Computed values

At the r²SCAN+SOC level, AgLuSeTe in No. 166 shows a formation energy of -1.13 eV/atom.